DFT results

Ti4HfN4 (C2/m) (face: (1 0 1), rich: N) was studied in DFT (r2SCAN), where its γ_(101) (most stable termination, N-rich limit) equals 1.66 J m-2 and its work function of the most stable (101) termination in the N-rich limit equals 3.01 eV.